bilayer of MoSiGeN4 (N-Si-N-Mo-N-Ge-N from the bottom) with its upper layer shifted 5/6 of the cell's long diagonal from AbBcBbA AcCbCcA stacking, sites lettered from the bottom, anions in capitals, AbBcBbA BaAcAaB is at 1/3 | r2SCAN+rVV10 (remark: not checked against measurements) | energy relative to AbBcBbA BaAcAaB stacking: 67.82 meV per unit cell | interlayer distance between facing atomic planes: 3.218 angstrom | dipole potential step (upper vacuum relative to lower vacuum): -1045.1 mV
a bilayer of WSiGeN4 (N-Ge-N-W-N-Si-N from the bottom) on WSi2N4 in AbBcBbA AcCbCcA stacking, sites lettered from the bottom, anions in capitals, strained to a common lattice | optB86b-vdW (remark: not checked against measurements) | energy relative to AbBcBbA BaAcAaB stacking: 75.47 meV per unit cell | interlayer distance between facing atomic planes: 3.408 angstrom | dipole potential step (upper vacuum relative to lower vacuum): 529.9 mV